Computed values

We ran ωB97M-V/SMD//B3LYP-D4 with no outer waters on the [VOF4]²⁻ anion in water (distorted square pyramidal, doublet) and found that its V IAO atomic charge is 1.53 e, its average IAO charge per F ligand is -0.70 e, its oxo oxygen partial charge from intrinsic atomic orbital analysis is -0.73 e and its spin population ρs(V) is 1.04.
When the dication [V(H2O)6]²⁺ in water (octahedral, S = 3/2) is calculated with ωB97M-V/SMD//B3LYP-D4 with no outer waters, the V IAO atomic charge is 1.17 e, the mean IAO fragment charge per aquo ligand is 0.14 e, the maximum hydrogen IAO charge is 0.435 e and the spin population ρs(V) is 2.95.